Calculated properties

When ordered In0.75Al0.25P0.5Sb0.5 (Pmm2, #25) is calculated with hybrid DFT (HSE06), the computed band gap is 0.79 eV.

When MgCuZn2O4 (Pmm2, #25) is calculated with B1WC, the computed band gap is 2.29 eV.

When La4S2TeSeH4 (C2/m, #12) (biaxial ε∥ = -0.75%, (010) plane) is calculated with DFT (PBEsol), the computed band gap is 1.65 eV.

When Sr6ZrO8 (Fm-3m, #225) is calculated with SCAN+rVV10, the computed band gap is 4.19 eV.

When MoN (P63/mmc) is calculated with vdW-DF3-opt1, the computed band gap is 0.00 eV. As measured, MoN (phase not stated) has a band gap of 0 eV (a metal, no gap).

When CrW2CN2 (C2, #5) (5 GPa) is calculated with hybrid DFT (HSE06), the computed band gap is 0.00 eV.

We ran hybrid DFT (HSE06) on In2Al4P3Bi3 (P3m1, #156) (in the unit cell of In2Al4P3Sb3) and found that its computed band gap is 0.00 eV.

When Mg3BN3 (P4/mmm, #123) (biaxial ε∥ = +1.6%, (001) plane) is calculated with DFT (r2SCAN), the computed band gap is 0.48 eV.

When Pt4S2Se5Te (P3m1) (+1.5% biaxial strain in the (0001) plane) is calculated with sX-LDA, the computed band gap is 0.00 eV.

We ran B3LYP on ZnTlAlSe3Te (P1, #1) (biaxial ε∥ = -1.5%, (001) plane) and found that its computed band gap is 1.53 eV.

When Sn6SiO8 (F-43m, #216) (7.5 GPa) is calculated with hybrid DFT (HSE06), the computed band gap is 1.38 eV.

We ran SOGGA11-X on LiNbO3-type MgSiO3 and found that its computed band gap is 9.90 eV. Measurements on MgSiO3 (enstatite, Pbca) find a band gap of 8.8 eV (300 K, normal-incidence specular reflectance).

We ran hybrid DFT (HSE06) on Sr5MgN2Sb2 (I4/mmm, #139) and found that its computed band gap is 0.61 eV.

We ran hybrid DFT (HSE06) on ordered In2.5Ga0.5S4 (I-4, #82) (2 GPa) and found that its computed band gap is 0.00 eV.

When Pt5AuIn2 (I4/mmm, #139) is calculated with hybrid DFT (HSE06), the computed band gap is 0.00 eV.

We ran hybrid DFT (HSE06) on Y4AgIn (P4/mmm, #123) and found that its computed band gap is 0.00 eV.

We ran DFT (PBEsol) on Na2TlTaSe4 (I-42m, #121) and found that its computed band gap is 1.65 eV.

We ran DFT (LDA) on ordered Ba0.5Sr0.5SeO3 (R-3, #148) and found that its computed band gap is 4.21 eV.

We ran hybrid DFT (HSE06) on K3LuNb2O8 (P-3m1, #164) and found that its computed band gap is 6.02 eV.

We ran hybrid DFT (HSE06) on VMo (Cmm2, #35) (in the unit cell of NbMo) and found that its computed band gap is 0.00 eV.

We ran hybrid DFT (HSE06) on TiPdB (P-3m1, #164) and found that its computed band gap is 0.00 eV.

We ran MS-B86bl on LiAlS2 (I-42d, #122) and found that its computed band gap is 4.15 eV.

We ran hybrid DFT (HSE06) on KO (P63/mmc) and found that its computed band gap is 4.24 eV.

When CuMoO4-III (biaxially strained by -4.5% in the (010) plane, cell otherwise fixed) is calculated with DFT (r2SCAN) (remark: not the ground state), the computed band gap is 0.39 eV.